Computed values

## Ti₂Sc₂O₇ (#227)
DFT-r2SCAN results
formation energy from the elements: -3.48 eV/atom

## TaCuAg₂Te₄ (100) (#111)
DFT-r2SCAN results
ionization potential: 4.45 eV

## ScZnCsTe₃ (010) (#63)
DFT-r2SCAN results
surface energy γ: 0.21 J/m^2

## Ac₅BaSb₂Te₄ (#123)
r2SCAN+rVV10 results
mass per unit volume: 7.30 g/cc
energy relative to the most stable decomposition products: 13 meV/atom
cohesive energy: 4.85 eV/atom
density of states at the Fermi energy: 0.38 per eV per atom

## Ta₄C₃ (#194)
DFT-r2SCAN results
mass per unit volume: 14.51 g/cc
energy relative to the most stable decomposition products: 37 meV/atom
cohesive energy: 8.49 eV/atom
density of states at the Fermi energy: 0.23 per eV per atom

## AlGeSbO₆ (#102)
r2SCAN+rVV10 results
G: 141 GPa
E: 353 GPa

## Zn₄PSeSCl (#7)
the study of doping limits (r2SCAN, against HSE06's band edges) results
E_F − E_V at the p-type doping limit: 1.15 eV
lesser of the p-type doping limit above E_V and the n-type doping limit below E_C: 1.13 eV

## Al₃Cu₂Ni (101̄0) (#164), spin-restricted
DFT-r2SCAN results
work function φ: 4.64 eV